The (110) facet of ZnScY$_{2}$ (#99) (12.1 Å slab) was studied in r2SCAN meta-GGA, where its work function equals 3.09 eV.